Calculations on Zn7S4Se3 (R3m) (+0.8% biaxial strain in the (0001) plane) with MACE-MPA-0 (machine-learned potential) yield a ΔE vs. the undeformed cell of 1.126 meV atom⁻¹ and a ⟨σ_∥⟩ (tension positive) of 1.022 GPa. With MACE-MPA-0 (machine-learned potential), we obtain for LiBSe2 (P3m1) (+3% biaxial strain in the (0001) plane) a ΔE vs. the undeformed cell of 8.468 meV atom⁻¹ and a ⟨σ_∥⟩ (tension positive) of 2.369 GPa. Calculations on Sn4GeSi3 (Pmm2) (-2.4% biaxial strain in the (010) plane) with PET-OMat-S (machine-learned potential) yield a ΔE vs. the undeformed cell of 11.42 meV atom⁻¹ and a ⟨σ_∥⟩ (tension positive) of -2.658 GPa. With PET-OMat-S+D3(BJ) (machine-learned potential), we obtain for W2MoS3Se3 (Cm) (+1.6% biaxial strain in the (001) plane, other dimensions held) a ΔE vs. the undeformed cell of 3.987 meV atom⁻¹ and a ⟨σ_∥⟩ (tension positive) of 2.041 GPa. Calculations on an atomically thin sheet of SnSSe (+1.2% biaxial strain in its plane) with rev-vdW-DF2 yield a ΔE vs. the undeformed cell of 2.906 meV atom⁻¹ and a mean in-plane 2D stress (positive = tensile) of 0.905 N/m. With PBEsol, we obtain for rock salt tin telluride (Fm-3m) (-2% biaxial strain in the (001) plane) a ΔE vs. the undeformed cell of 11.71 meV atom⁻¹ and a ⟨σ_∥⟩ (tension positive) of -3.174 GPa. Calculations on SnGe3 (R3m) (+4.5% shear strain between [0001] and [1-100]) with GFN1-xTB (tight binding) yield a ΔE vs. the undeformed cell of 4.157 meV atom⁻¹ and a τ_shear of 1.057 GPa. Calculations on Ir2Co5Ni (C2/m) (-0.8% uniaxial strain along [100]) with MACE-MPA-0 (machine-learned potential) yield a ΔE vs. the undeformed cell of 0.847 meV atom⁻¹ and a uniaxial stress (tension positive) of -2.808 GPa. With PBE+D3(BJ), we obtain for Bi5SbSe4Te5 (Cm) (+1.2% biaxial strain in the (001) plane) a ΔE vs. the undeformed cell of 1.889 meV atom⁻¹ and a ⟨σ_∥⟩ (tension positive) of 0.815 GPa. With Stillinger-Weber (force field), we obtain for Cd2Hg2ZnTe5 (R3m) (+1.5% biaxial strain in the (0001) plane) a ΔE vs. the undeformed cell of 3.660 meV atom⁻¹ and a ⟨σ_∥⟩ (tension positive) of 1.178 GPa. Calculations on chromium(II) orthosilicate (Fddd) (-1.5% uniaxial strain along [001]) with SevenNet-l3i5 (machine-learned potential) yield a ΔE vs. the undeformed cell of 2.084 meV atom⁻¹ and a uniaxial stress (tension positive) of -3.857 GPa. Calculations on TaTi5C4Si2 (P-3m1) (+6.75% shear strain between [1-100] and [11-20]) with PET-OMat-S (machine-learned potential) yield a ΔE vs. the undeformed cell of 20.61 meV atom⁻¹ and a τ_shear of 8.016 GPa. Calculations on CoTiO3 (R-3) (+3% biaxial strain in the (10-10) plane) with rigid-ion Morse (force field) yield a ΔE vs. the undeformed cell of 15.25 meV atom⁻¹ and a ⟨σ_∥⟩ (tension positive) of 7.048 GPa. Calculations on CaZnO2 (P3m1) (-4.5% biaxial strain in the (11-20) plane) with MACE-MPA-0 (machine-learned potential) yield a ΔE vs. the undeformed cell of 13.67 meV atom⁻¹ and a ⟨σ_∥⟩ (tension positive) of -2.563 GPa. With MACE-MPA-0 (machine-learned potential), we obtain for CaCo2O4 (Cmcm) (-1.5% biaxial strain in the (001) plane) a ΔE vs. the undeformed cell of 2.419 meV atom⁻¹ and a ⟨σ_∥⟩ (tension positive) of -2.396 GPa. With PBE, we obtain for cubic BaZrO3 (Pm-3m) (+2.4% biaxial strain in the (110) plane) a ΔE vs. the undeformed cell of 14.65 meV atom⁻¹ and a ⟨σ_∥⟩ (tension positive) of 6.469 GPa. Calculations on Cd3Hg2Zn2Te7 (R3m) (+2.25% biaxial strain in the (0001) plane, other dimensions held) with Stillinger-Weber (force field) yield a ΔE vs. the undeformed cell of 10.92 meV atom⁻¹ and a ⟨σ_∥⟩ (tension positive) of 2.317 GPa. With PET-MAD-S 1.6 (machine-learned potential), we obtain for Co2InSb (P21) (+1.5% uniaxial strain along [001], other dimensions held) a ΔE vs. the undeformed cell of 1.757 meV atom⁻¹ and a uniaxial stress (tension positive) of 2.403 GPa. Calculations on Hf3Zr2N5 (Immm) (-4.5% uniaxial strain along [010], other dimensions held) with PET-OMAD-S (machine-learned potential) yield a ΔE vs. the undeformed cell of 49.14 meV atom⁻¹ and a uniaxial stress (tension positive) of -33.06 GPa. With PBE, we obtain for c-boron nitride (-1.5% biaxial strain in the (111) plane) a ΔE vs. the undeformed cell of 9.248 meV atom⁻¹ and a ⟨σ_∥⟩ (tension positive) of -16.58 GPa. With r²SCAN, we obtain for SiGe5N8 (Pm) (+0.8% biaxial strain in the (001) plane) a ΔE vs. the undeformed cell of 1.741 meV atom⁻¹ and a ⟨σ_∥⟩ (tension positive) of 3.036 GPa. Calculations on TiBi2AlO6 (R-3) (+2.4% biaxial strain in the (0001) plane, other dimensions held) with PET-OMat-S (machine-learned potential) yield a ΔE vs. the undeformed cell of 14.08 meV atom⁻¹ and a ⟨σ_∥⟩ (tension positive) of 7.485 GPa. With r²SCAN, we obtain for TaNbAs2 (Imm2) (-1% biaxial strain in the (001) plane) a ΔE vs. the undeformed cell of 3.672 meV atom⁻¹ and a ⟨σ_∥⟩ (tension positive) of -3.305 GPa. Calculations on MgCdGa4O8 (F-43m) (-2% biaxial strain in the (001) plane) with SevenNet-0+D3(BJ) (machine-learned potential) yield a ΔE vs. the undeformed cell of 4.253 meV atom⁻¹ and a ⟨σ_∥⟩ (tension positive) of -3.073 GPa.